Calculated properties

[GGA-PBEsol] NbW₃O₈ (No. 47): rigidity modulus = 141 GPa, modulus of elasticity = 366 GPa
[r²SCAN] LaTa₅N₄ (No. 194): ΔEf = -1.01 eV/atom
[r²SCAN+rVV10] YBiO (No. 2): ΔEf = -2.45 eV/atom
[r²SCAN] BaTi2Te4 (C2/m), (100) surface: surface formation energy = 0.43 J/m^2